Relaxed structures from a DFT study of In on Hf's site near the interface of amorphous HfO2 on amorphous InGa3Zn2O8

They can include metastable forms and reference structures, such as a clean host or a free molecule. Learned potentials proposed many of the starting structures, and made any amorphous part.

A periodic cell (Ga60Hf79In21O320Zn40, net moment 1 μB), relaxed in HSE06:
520
Lattice="11 11 0 -11 11 0 0 0 25.96" pbc="T T T"
O -4.751 8.425 0.02
O 6.315 8.381 0.013
Ga 0.88 4.887 0.139
Ga 0.868 15.846 0.197
O 0.642 1.353 0.389
O 0.637 12.337 0.393
Ga -9.202 9.351 0.561
Ga 1.819 9.379 0.562
O 4.527 5.758 0.715
O -6.74 10.996 0.665
O 4.325 10.992 0.657
O 4.5 16.765 0.744
O 0.469 8.139 0.845
O 0.563 19.016 0.822
O -0.707 5.878 0.908
O -7.562 8.468 0.919
O 3.453 8.466 0.892
Zn -6.243 12.896 0.982
Zn 4.766 12.897 0.994
O -0.733 16.834 0.968
In -1.236 2.459 1.107
In -1.256 13.423 1.102
O -3.27 9.942 1.314
O 7.708 9.987 1.306
O 1.831 5.527 1.638
O -3.821 5.87 1.71
Zn -3.706 11.832 1.706
Zn 7.293 11.872 1.704
O 1.826 16.494 1.691
O -3.809 16.85 1.712
Zn -3.931 7.977 1.782
Zn 7.086 7.962 1.79
In -1.199 9.79 1.829
In 9.769 9.83 1.849
O -9.986 10.358 1.943
O 1.062 10.382 1.96
Ga -6.516 9.774 2.089
Ga 4.514 9.783 2.089
Ga -9.6 12.287 2.141
Ga 1.407 12.293 2.144
O -4.786 13.611 2.138
O 6.219 13.636 2.143
Zn -5.293 15.575 2.079
Zn 5.695 15.594 2.066
Ga 0.512 6.784 2.243
O -7.854 13.033 2.184
O 3.158 13.023 2.193
Ga 0.51 17.761 2.281
O -1.968 18.801 2.346
O 0.59 3.023 2.404
In 3.475 6.77 2.422
O -1.985 7.768 2.365
O 0.591 14.016 2.409
O -2.088 3.756 2.543
Ga -2.107 5.644 2.538
O -1.648 11.844 2.471
O 9.346 11.88 2.486
Ga -2.098 16.59 2.534
In 3.458 17.766 2.458
O -2.1 14.707 2.554
Zn 2.605 3.853 2.685
Zn 2.625 14.839 2.711
O -5.795 8.08 2.87
O 5.222 8.08 2.854
O -5.23 11.043 2.973
O 5.779 11.062 2.99
O 1.733 7.853 3.118
O 1.71 18.848 3.163
O 4.22 4.917 3.354
O 4.228 15.912 3.378
O -0.398 5.801 3.528
O -7.675 10.176 3.466
O 3.358 10.161 3.478
Zn -3.456 13.862 3.618
Zn 7.552 13.91 3.603
O -0.407 16.779 3.562
Ga -9.503 9.656 3.734
Ga 1.528 9.653 3.729
Zn -6.957 12.014 3.697
Zn 4.052 12.007 3.714
Ga 0.151 4.075 3.885
Ga 0.167 15.058 3.901
O -0.708 9.634 3.976
O -0.716 20.646 3.994
O -9.836 11.747 4.08
O 1.177 11.747 4.093
O -2.799 6.045 4.315
O -2.814 17.049 4.289
In -1.961 7.962 4.502
Ga -4.261 10.642 4.461
Ga 6.743 10.646 4.473
In -0.912 11.781 4.501
In 10.079 11.799 4.513
In -1.962 18.957 4.492
O 1.889 4.285 4.554
O 1.898 15.262 4.581
Ga -5.568 7.873 4.715
Ga 5.428 7.874 4.707
O -3.916 8.88 4.685
O 7.083 8.879 4.679
O 3.475 6.903 4.878
O -2.979 11.952 4.937
O 3.465 17.894 4.888
O -0.76 2.969 5.035
O 8.024 11.944 4.962
O -0.749 13.949 5.044
Ga 3.455 5.058 5.145
O -4.4 14.57 5.088
O 6.613 14.565 5.098
Ga 3.46 16.052 5.166
O -7.316 12.953 5.278
O 3.688 12.952 5.29
Ga -3.781 16.194 5.548
Ga -3.784 5.194 5.56
O 1.607 9.286 5.579
O 1.604 20.301 5.59
O -5.107 6.435 5.718
O 5.9 6.439 5.711
O -5.137 11.228 5.967
O 5.862 11.221 5.981
In -9.096 12.244 6.016
In 1.902 12.252 6.025
Ga 2.756 8.016 6.129
Ga 2.748 19.02 6.125
Zn -5.935 13.905 6.165
Zn 5.072 13.903 6.168
O -6.438 8.687 6.336
O 4.565 8.688 6.34
O -1.278 7.901 6.456
O -1.281 18.893 6.451
O -0.199 0.324 6.563
O -0.204 11.319 6.559
Zn 0.011 9.317 6.681
Zn -0.001 20.317 6.682
Ga -0.558 3.398 6.804
O 4.068 4.529 6.82
Ga -3.559 12.09 6.757
Ga 7.434 12.086 6.77
Ga -0.556 14.387 6.811
O 4.077 15.526 6.839
Ga -6.268 10.373 7.102
Ga 4.728 10.37 7.116
O 1.05 2.639 7.308
O -0.47 5.142 7.292
O -3.064 5.187 7.281
O 1.045 13.626 7.334
O -0.462 16.133 7.296
O -3.055 16.182 7.268
Zn -5.353 7.227 7.417
Zn 5.65 7.231 7.408
O -7.979 11.003 7.385
O 3.015 10.999 7.391
O -1.912 2.325 7.579
Ga -1.887 6.612 7.617
O -4.681 13.313 7.566
O -1.916 13.318 7.577
O 6.314 13.313 7.573
Ga -1.876 17.601 7.617
O 2.036 7.424 7.708
O 2.042 18.415 7.707
O -2.703 10.755 7.784
O 8.297 10.757 7.8
O -3.607 7.645 8.227
O 7.393 7.638 8.235
Ga -1.095 11.635 8.198
Ga 9.906 11.645 8.196
Zn 0.916 5.893 8.276
Zn 0.923 16.885 8.278
O -5.23 10.39 8.599
O 5.768 10.388 8.614
In -3.32 3.602 8.674
O 0.394 9.81 8.662
In -3.313 14.6 8.675
O 0.402 20.799 8.661
Ga 4.21 4.666 8.754
Ga -3.565 9.41 8.849
Ga 4.207 15.66 8.773
O 4.535 6.647 8.876
O -6.46 6.652 8.895
Ga 7.438 9.406 8.859
Ga -8.808 10.335 8.894
Ga 2.189 10.332 8.903
Zn 1.777 2.656 9.013
Zn 1.782 13.641 9.036
O -7.231 13.875 9.142
O -0.816 6.898 9.209
Zn -5.523 12.528 9.177
Zn 5.457 12.541 9.189
O 3.77 13.868 9.163
O -0.809 17.89 9.213
Ga 2.843 7.382 9.445
Ga 2.844 18.385 9.442
O -4.989 15.632 9.541
O 2.358 5.463 9.595
O -7.552 9.173 9.573
O 3.45 9.168 9.57
O 6.006 15.631 9.566
O 2.369 16.454 9.597
Ga -0.293 8.69 10.007
O -9.047 11.776 9.967
O 1.954 11.763 9.989
O -1.102 11.989 10.03
O 9.905 11.987 10.027
Ga -0.283 19.687 10.013
O -2.068 9.323 10.121
O 8.939 9.311 10.131
O -3.827 13.059 10.097
O 7.169 13.052 10.085
In -4.686 6.636 10.194
In 6.33 6.631 10.167
O -2.154 4.162 10.44
O -2.142 15.161 10.442
O -4.588 8.828 10.479
O 6.413 8.82 10.483
O 1.325 7.837 10.593
O 1.334 18.822 10.595
O 1.099 3.147 10.741
Ga -1.462 5.867 10.67
Ga -6.148 9.877 10.67
Ga 4.854 9.88 10.666
Ga -1.449 16.865 10.685
O -6.169 11.695 10.767
O 4.824 11.699 10.782
O 1.127 14.133 10.775
Ga -2.697 11.939 11.012
Ga 8.303 11.929 10.989
Zn 0.47 11.443 11.137
Zn -10.514 11.452 11.134
O -2.865 6.859 11.171
In -7.679 12.988 11.19
In 3.309 12.979 11.229
O -2.861 17.853 11.179
Ga 1.828 4.797 11.395
Ga 1.844 15.802 11.399
Zn -3.744 14.483 11.573
Zn 7.235 14.476 11.561
O 3.518 4.005 11.682
O -0.041 5.324 11.676
Ga -3.06 8.813 11.675
Ga 7.936 8.805 11.684
O 3.524 15.003 11.704
O -0.023 16.311 11.686
O 5.075 6.641 11.826
O 0.068 9.601 11.848
O 0.098 20.604 11.843
O -5.902 6.645 11.882
In -0.72 3.136 12.019
In -0.706 14.137 12.046
O -3.314 10.693 12.207
O 7.679 10.686 12.181
O -6.506 9.355 12.376
O 4.485 9.35 12.368
Ga 4.716 5.038 12.514
Ga 1.112 8.038 12.482
O -2.623 13.101 12.5
O 8.379 13.096 12.474
Ga 4.726 16.033 12.541
Ga 1.142 19.036 12.483
O 0.015 1.295 12.827
O 2.086 6.322 12.808
O 0.009 12.286 12.833
O 2.106 17.317 12.816
O -8.166 11.965 12.924
O 2.833 11.928 12.961
O 6.192 15.046 12.991
O -4.788 15.103 12.978
Zn 5.663 8.021 13.125
Zn -5.32 8.052 13.183
O 1.274 3.735 13.311
O -0.433 7.408 13.395
O 7.568 8.242 13.376
O -3.416 8.252 13.362
O 1.28 14.716 13.361
O -0.407 18.403 13.378
Zn -0.602 10.417 13.479
Zn 10.4 10.421 13.461
Zn -7.548 10.225 13.627
Zn 3.414 10.176 13.629
O -1.305 4.186 13.797
Hf 0.216 5.519 13.845
O -1.298 15.204 13.803
Hf 0.254 16.518 13.867
O 2.074 8.612 14.045
Hf 7.42 11.823 14.049
Hf 1.593 1.976 14.092
Hf -3.578 11.81 14.092
Hf 1.584 12.941 14.126
O 2.101 19.613 14.052
O 4.26 5.227 14.348
O 4.279 16.228 14.378
Zn -2.105 7.465 14.527
Zn -2.043 18.487 14.506
Hf 3.121 6.904 14.685
O -2.07 10.689 14.734
O 8.917 10.701 14.691
O -5.26 13.029 14.726
Hf 3.171 17.919 14.705
O 5.748 12.991 14.775
O 4.896 7.871 14.912
O -6.094 7.943 14.962
Hf -5.301 15.018 15.049
O -10.512 10.749 15.086
O 0.537 10.774 15.08
Hf 5.689 14.976 15.075
O 6.148 10.585 15.169
O 1.623 5.646 15.337
O -4.882 10.622 15.259
O -2.514 13.141 15.337
O 8.483 13.14 15.313
O 1.645 16.695 15.367
O -7.721 10.6 15.516
O 3.048 13.391 15.53
O -7.942 13.474 15.496
O -3.716 5.033 15.574
O -0.958 5.945 15.589
O 3.274 10.499 15.562
O -3.711 16.072 15.587
O -0.93 16.957 15.596
O 0.45 2.16 15.758
Hf -1.91 4.093 15.798
O 0.427 13.166 15.78
Hf -1.893 15.115 15.796
Hf -1.057 11.853 16.115
Hf 9.931 11.855 16.084
Hf -6.399 11.981 16.118
O -2.983 18.914 16.135
Hf 1.562 20.434 16.15
O -3.074 7.886 16.159
Hf 6.2 8.81 16.248
Hf 1.494 9.43 16.233
Hf 4.667 11.881 16.189
Hf -4.864 8.869 16.421
O 2.624 7.639 16.589
O 2.696 18.673 16.595
O -0.058 8.08 16.732
O -0.031 19.131 16.745
O -0.066 4.111 17.034
Hf 0.638 6.165 17.049
O -5.613 14.969 17.038
O -0.066 15.11 17.039
Hf 1.828 2.98 17.15
O 5.392 14.967 17.063
Hf 0.649 17.223 17.079
Hf 1.832 13.974 17.167
O 4.617 9.846 17.278
O -0.884 10.377 17.508
O 9.945 10.407 17.505
O -5.543 7.207 17.552
O 5.473 7.267 17.557
O -5.049 12.222 17.612
O -2.574 4.315 17.712
Hf -1.913 8.494 17.747
O 5.964 12.216 17.656
O -2.583 15.283 17.704
O -1.451 1.888 17.848
Hf -4.191 5.634 17.807
Hf -4.175 16.625 17.808
Hf -1.969 19.535 17.814
O 7.24 9.565 17.934
O -6.086 9.738 17.894
O -3.536 9.707 17.888
O -8.864 10.084 17.888
O -1.483 12.827 17.892
O -7.505 12.873 17.884
O 3.486 12.857 17.921
O 2.141 4.837 17.991
O 2.083 10.082 17.956
O 2.158 15.821 18.006
Hf 3.647 8.035 18.416
Hf -7.34 8.096 18.435
O 1.056 1.752 18.552
O 1.036 12.771 18.58
O -2.794 6.86 18.694
O -2.792 17.833 18.691
Hf -5.726 13.842 18.804
Hf 5.278 13.853 18.836
Hf -0.965 3.675 18.895
O -0.254 5.783 18.907
Hf -0.953 14.648 18.889
O -0.256 16.75 18.9
O 1.667 7.554 19.046
O 1.645 18.51 18.986
Hf -4.591 10.955 19.212
Hf 10.136 11.48 19.221
Hf -0.904 11.432 19.259
Hf -8.319 11.483 19.316
Hf 2.695 11.524 19.348
In 6.529 11.048 19.359
O -4.938 15.77 19.417
O 6.043 15.82 19.43
O 3.816 6.393 19.61
O -0.917 8.429 19.555
O -0.871 19.396 19.559
O 3.819 17.48 19.676
O -4.09 13.098 19.807
O 6.955 13.24 19.833
Hf 1.767 5.634 19.914
O 3.628 9.433 19.94
Hf 1.777 16.625 19.911
O -6.37 11.937 19.983
O -7.738 9.427 20.09
O -2.632 10.806 20.101
O 8.533 10.764 20.148
O 4.625 12.03 20.052
O -10.207 10.777 20.167
O 0.799 10.769 20.199
O -2.163 15.508 20.242
O 0.739 3.907 20.306
O -2.148 4.551 20.268
O 0.708 14.91 20.319
O -1.107 2.116 20.441
O -6.809 14.44 20.433
O 4.156 14.488 20.433
Hf -1.533 17.479 20.438
Hf -1.575 6.505 20.452
Hf 0.847 8.764 20.535
O -1.137 13.079 20.473
Hf 0.944 19.765 20.527
O -4.868 9.763 20.919
O 6.27 9.818 21.106
O -8.629 12.606 21.121
O 2.344 12.627 21.142
Hf 4.739 5.325 21.165
Hf 4.722 16.351 21.175
O 0.373 6.788 21.295
O -2.95 7.703 21.344
Hf -3.383 14.254 21.299
Hf 7.606 14.328 21.339
O 0.408 17.774 21.273
O -2.905 18.68 21.331
Hf 0.574 2.302 21.527
Hf 0.549 13.329 21.55
O 2.663 5.625 21.73
O 2.649 16.592 21.74
Hf 4.487 9.091 21.82
Hf 8.211 9.62 21.842
Hf -2.936 9.65 21.802
Hf -6.646 9.054 21.87
O -0.761 9.476 21.932
O -4.392 4.954 21.994
O -5.723 7.208 22.026
O 5.327 7.185 21.972
O 2.314 8.473 22.016
Hf -6.786 13.011 21.996
Hf 4.213 13.031 21.99
O -4.369 15.893 21.973
O -0.627 20.451 21.974
O 2.284 19.424 22.143
O -1.865 16.675 22.444
O -1.911 5.709 22.499
O -6.77 10.97 22.529
O 4.204 10.988 22.518
O -4.776 13.14 22.513
O 6.222 13.196 22.538
O -6.767 14.979 22.887
O 4.232 14.992 22.905
Hf -3.737 17.663 22.927
O -2.281 2.801 22.952
Hf -3.789 6.709 22.967
Hf 1.678 6.833 23.047
O -2.312 13.824 22.962
O 0.486 3.477 23.125
Hf 1.627 17.751 23.075
O 0.456 0.947 23.234
O 0.422 11.948 23.247
O 0.466 14.487 23.154
O 7.295 8.668 23.53
O -3.859 8.751 23.475
O 8.751 10.732 23.532
O -2.354 10.777 23.476
Hf -0.363 10.18 23.732
Hf -0.255 21.145 23.785
Hf -1.318 4.366 23.851
Hf -1.364 15.4 23.909
O 0.381 8.258 23.957
O -6.76 8.932 24.023
O 4.322 8.936 23.99
O -7.834 12.714 24.024
O 3.174 12.728 24.041
O 0.353 19.183 24.002
O 3.12 6.388 24.392
Hf -3.899 13.2 24.414
Hf 7.103 13.235 24.427
O 3.103 17.357 24.406
O 0.325 5.824 24.465
O -5.212 5.986 24.485
O 5.805 5.976 24.451
Hf 3.944 10.872 24.546
O 0.316 16.782 24.53
Hf -7.076 10.867 24.562
Hf 1.277 2.194 24.668
O -2.549 6.717 24.75
O -4.939 11.316 24.711
O 6.118 11.319 24.683
Hf 1.276 13.186 24.68
O -2.472 17.488 24.71
Hf 4.151 4.502 24.767
Hf 4.136 15.491 24.78
O -2.968 3.996 25.014
O -9.108 10.295 24.961
O 1.967 10.316 24.975
Hf -3.507 9.955 25.146
Hf 7.531 9.952 25.145
O -2.983 14.91 25.088
Hf 4.657 7.479 25.34
O 2.337 3.848 25.446
Hf -0.787 7.382 25.36
Hf -6.386 7.467 25.364
O -5.592 14.016 25.398
O 5.425 14.027 25.42
Hf -0.8 18.35 25.417
O -0.314 3.521 25.53
O -1.398 9.437 25.473
O 2.331 14.827 25.485
O -1.362 20.401 25.549
O -0.329 14.495 25.55
Zn -3.762 5.54 25.803
Zn -3.798 16.488 25.807
O -2.793 12.277 25.892
O 8.23 12.36 25.911
